First-principles data

When the Zn_Ga defect in Ga3RhSc2 (P63/mmc) (sublattice concentration 1/18) is calculated with r2SCAN meta-GGA, the ΔE_sub is 0.29 eV. We ran DFT-LDA on Sn substituting for Zn in Mg3Y3AgCuZn (P3) (1 in 6) (remark: doubtful: it includes the strain energy of another functional's geometry) and found that its ΔE_sub is -1.19 eV. When Bi substituting for W in W (Im-3m) (1 in 32) is calculated with r2SCAN meta-GGA (remark: doubtful), the ΔE_sub is 3.70 eV. When the Ag_Pt defect in AlPtRuMo5 (Pmm2) (sublattice concentration 1/4) is calculated with MACE-MPA-0 (machine-learned potential), the ΔE_sub is 1.92 eV. We ran MACE-MPA-0 (machine-learned potential) on the Ta_Hf defect in GaPtHf (P-62c) (sublattice concentration 1/12) and found that its ΔE_sub is 1.37 eV. When the Zr_Ga defect in B2 GaCo (Pm-3m) (sublattice concentration 1/16) is calculated with DFT (PBEsol), the ΔE_sub is -0.31 eV. We ran r2SCAN+rVV10 on the Cl_Ge defect in GeAs2Te4 (R-3m) (sublattice concentration 1/4) and found that its ΔE_sub is 0.10 eV. We ran MS1 on Ti substituting for Al in PdAl2 (Fm-3m) (1 in 32) (remark: doubtful: it includes the strain energy of another functional's geometry) and found that its ΔE_sub is 0.86 eV. We ran PET-OMat-S (machine-learned potential) on the Sn_Si defect (site 3 of 4) in GeSi3 (P-4m2) (sublattice concentration 1/24) and found that its ΔE_sub is 0.52 eV. When the Hg_Al defect in AlGa5As2Sb4 (Pm) (sublattice concentration 1/4) is calculated with mBEEF (remark: doubtful: it includes the strain energy of another functional's geometry), the ΔE_sub is 1.28 eV. When the Sn_Al defect in BiAlSr2O6 (P21/c) (sublattice concentration 1/4) is calculated with HSE06 hybrid DFT, the ΔE_sub is 3.85 eV. When the Tl_In defect (site 1 of 2) in Al2GaIn3Sb6 (P2) (sublattice concentration 1/6) is calculated with r2SCAN meta-GGA, the ΔE_sub is 0.73 eV. We ran SOGGA11 on the Rh_In defect in InS (Pnnm) (sublattice concentration 1/16) (remark: doubtful: it includes the strain energy of another functional's geometry) and found that its ΔE_sub is -0.02 eV. We ran SevenNet-l3i5+D3(BJ) (machine-learned potential) on the F_O defect in IrCa4O6 (R-3c) (sublattice concentration 1/24) and found that its ΔE_sub is -1.12 eV. When the Bi_Ge defect in BeNa2GeSe4 (I-4) (sublattice concentration 1/4) is calculated with SCAN+rVV10 (remark: doubtful: it includes the strain energy of another functional's geometry), the ΔE_sub is 1.47 eV. We ran HSE06 hybrid DFT on the Cd_Zn defect (site 1 of 3) in Zn11Ca (I41/amd) (sublattice concentration 1/22) and found that its ΔE_sub is 0.00 eV.